Simulation summary

r2SCAN+U gives monoclinic Ag₂VF₆ (space group P2₁/c, no. 14) a T_C of 1.4 K, a mean-field estimate of the ordering temperature of 1.9 K, a Θ_CW of 1.9 K, an energy width of the spin-wave spectrum of 1.9 meV, a D_sw of 4.1 meV Å² and an exchange stiffness constant of 0.01 pJ/m.
r²SCAN gives recoil-free γ-ray resonance absorption by tin-119 in orthorhombic BaCuSn₂S₄ (space group Cmcm, no. 63) an isomer shift at Sn nuclei (CaSnO₃ or SnO₂ standard) of 3.36 mm/s, a quadrupole splitting (QS) at the Sn site of 0.25 mm/s, a zz component of the Sn electric-field-gradient tensor in its principal axis system of -2.96 ×10²¹ V/m² and a η of the EFG at Sn of 0.46.